ilmenite-type MnSnO3 (R-3) by DFT (PBEsol) (remark: doubtful: the gap is so narrow that the bands may be crossed or inverted) → computed smallest direct gap 0.113 eV
Ba2PbGeF12 (C2/m), -4.5% uniaxial strain along [010] by HSE06@PBE → computed smallest direct gap 5.534 eV
SnGeTiSiO8 (Imm2), fixed SnGeHfSiO8 cell by DFT (PBE) → computed smallest direct gap 1.678 eV
cubic barium metatitanate (Pm-3m), biaxial ε∥ = -4.5%, (001) plane by DFT (PBEsol) → computed smallest direct gap 1.835 eV [experimental value: unstrained BaTiO3 (Pm-3m): band gap 3.41 eV (thermal gap from high-temperature equilibrium conductivity (above 600 C), conductivity minimum vs PO2)]